NaBa$_2$AgBr$_6$ [R3], under 0.5 GPa | r²SCAN (remark: without LO-TO splitting) | highest phonon wavenumber at q = 0 (without LO–TO splitting): 176 cm^-1
Ge$_3$PbC$_4$ [P$\bar{6}$m2] | rev-vdW-DF2 | B$_0$: 66 GPa
BAl$_4$As$_4$Sb [I$\bar{4}$m2] | GGA-PBEsol | single-crystal elastic constant C33: 125.1 GPa | single-crystal elastic constant C44: 48.34 GPa | ν$_{VRH}$: 0.269 | empirically estimated Vickers hardness: 6.113 GPa | polycrystalline P-wave velocity: 5.609 km s⁻¹ | polycrystalline shear wave velocity: 3.152 km s⁻¹
Hg$_2$GeSiAs$_4$ [I$\bar{4}$], ε_[001] = -1%, uniaxial | GGA-PBEsol (remark: without LO-TO splitting) | highest phonon wavenumber at q = 0 (without LO–TO splitting): 363 cm^-1